* TiHf<sub>2</sub>Se<sub>6</sub>, sheet: GGA-PBE (remark: doubtful: so small a gap may close between the k-points) calculated energy gap 0.0 eV
* SiZr<sub>2</sub>TiO<sub>8</sub> (P-4m2): GGA-PBE calculated energy gap 2.0 eV
* MoTa<sub>3</sub> (P2/m), at the lattice parameters of W<sub>3</sub>Mo: r²SCAN calculated energy gap 0.0 eV
* InYN<sub>2</sub> (P4/nmm), +1.5% biaxial strain parallel to (001), zero out-of-plane strain: HSE06@PBE calculated energy gap 1.6 eV
* InGaO<sub>3</sub> (R3c): HSEsol calculated energy gap 3.3 eV; vs measured: InGaO3 (β-Ga2O3 type, C2/m): band gap = 3.3 eV (approximate)
* β-Si3N4 (P63/m), -3% uniaxial strain along [1-100], other dimensions held: PBE0@PBE calculated energy gap 6.3 eV; vs measured: unstrained Si3N4 (amorphous): band gap = 5.0 eV (approximate value)
* Au<sub>6</sub>Cs<sub>4</sub>S<sub>5</sub> (P31m), 2 GPa: GGA-PBEsol calculated energy gap 2.1 eV
* Hf<sub>2</sub>InSc<sub>2</sub>N<sub>5</sub> (R-3m), 3 GPa: GGA-PBE calculated energy gap 0.3 eV
* HfZrPb<sub>2</sub>O<sub>6</sub> (Pmm2): HSE06@PBE calculated energy gap 3.2 eV
* InNi<sub>2</sub>Sb (Pmn2<sub>1</sub>), -3% [010] uniaxial strain, lateral dimensions fixed: GGA-PBEsol calculated energy gap 0.0 eV
* HgBaTe<sub>2</sub> (R-3m): SCAN calculated energy gap 0.4 eV
* Ca<sub>3</sub>F<sub>2</sub>Br<sub>4</sub> (I4/mmm): r²SCAN calculated energy gap 4.6 eV
* NbSnPb<sub>2</sub>O<sub>6</sub> (P4/mmm): r²SCAN calculated energy gap 0.0 eV
* Ga<sub>2</sub>Al<sub>2</sub>PSb<sub>3</sub> (Amm2), 0.5 GPa: GGA-PBEsol calculated energy gap 0.2 eV
* SnHf<sub>3</sub>O<sub>8</sub> (P-4m2), 6 GPa: DFT-LDA calculated energy gap 2.7 eV
* K5AuAs2 (P63/mmc), +0.8% biaxial strain in the (10-10) plane: HSE06@PBE calculated energy gap 1.0 eV
* RuReV<sub>2</sub> (Fm-3m): GGA-PBE calculated energy gap 0.0 eV
* α-manganese sulfate: GGA-PBE calculated energy gap 1.5 eV
* MoSeTe, sheet: HSE calculated energy gap 1.8 eV
* Mn<sub>3</sub>NCl<sub>3</sub> (Pm-3m): GGA-PBEsol calculated energy gap 0.0 eV
* ScAlN2 (P-3m1): HSE calculated energy gap 1.3 eV
* Ti<sub>3</sub>Mg<sub>2</sub>O<sub>8</sub> (P6<sub>3</sub>mc), at the lattice parameters of Mg<sub>2</sub>Zr<sub>3</sub>O<sub>8</sub>: PBE0 calculated energy gap 4.7 eV
* KY2AgO4 (C2/m), -0.8% biaxial strain in the (010) plane: GGA-PBEsol calculated energy gap 2.1 eV
* MoVS2Te2 (P3m1), -0.75% uniaxial strain along [1-100]: PBE+D3(BJ) calculated energy gap 0.0 eV